Calculated properties

Calculations on V_O with 2 added F near the m-HfO2(001)/a-SiO2 interface (6.2 Å deep in a-SiO2, measured from interface 1) with DFT (r2SCAN) (remark: one site in one model; includes a wider rearrangement of the stack; not checked against measurements) yield a binding energy (positive if bound) relative to 2 separate atoms of interstitial F 4.7 Å into the amorphous SiO2 (Fermi level at the VBM of monoclinic HfO2) of 7.03 eV.